{"compound": "unsupported 4-cation-layer HfO2 (110) slab cleaved from the tetragonal P42/nmc phase", "system": "indexed with a = 3.6 Å, b = 3.6 Å, c = 5.2 Å, coverage of 2 H2O per 26 Å² on each surface", "method": "r2SCAN+rVV10", "remark": "this method missed its lab check", "surface energy (mean of both faces, relative to the crystal and free H2O at 0 K) [J/m²]": -0.25}
{"compound": "slab model of the monoclinic ZrO2 (110) surface (P21/c, free-standing, 8 cation layers)", "system": "each face losing 1 O per 39 Å² and gaining 2 F for every O lost", "method": "r2SCAN+rVV10", "remark": "not checked against measurements", "surface energy (mean of both faces, relative to the crystal and free HF and H2O at 0 K) [J/m²]": 0.53, "energy relative to the bulk monoclinic (P21/c) phase and free HF and H2O at 0 K [meV per cation]": 159.6, "energy change from the bare film (per O replaced by 2 F, taking up HF and giving off H2O, negative if favorable) [eV]": -2.840, "magnitude of the difference between its faces' vacuum levels [eV]": 0.00, "change in ionisation energy from the bare film (from the bulk band edge, mean of both faces) [eV]": 2.24}
{"compound": "a free-standing (011) film of 6 cation layers cut from polar orthorhombic (Pca21) Hf0.5Zr0.5O2", "system": "polar axis c, Hf and Zr in alternate planes, with 1 × (OH⁻ added on the positive face and H⁺ added on the negative face) per 37 Å² cell", "method": "r2SCAN on r2SCAN+rVV10 geometries", "remark": "not checked against measurements", "surface energy (mean of both faces, relative to the crystal and free H2O at 0 K) [J/m²]": 1.20, "energy relative to the bulk monoclinic (P21/c) phase and free H2O at 0 K [meV per cation]": 521.3, "energy of the crystal that it was cut from relative to the bulk monoclinic (P21/c) phase [meV per cation]": 54.6, "energy change from the bare film (per pair of charges put on the faces, taking up H2O, negative if favorable) [eV]": -3.099}